DFT results

| compound | symmetry | functional | lowest optical phonon frequency at Γ (imaginary shown as negative) [cm-1] |
|---|---|---|---|
| Po$_2$Bi$_2$S | R-3m, #166 | LDA | 39.90 |
| Co$_2$Ag$_2$Cu | C2/m, #12 | PET-OMat-S (machine-learned potential) | 93.90 |
| Mg$_2$LaPd$_2$ | I4/mmm, #139 | PBEsol | 76.78 |
| CdZn4S2Te3 | R3m | PET-OMAD-S (machine-learned potential) | 27.26 |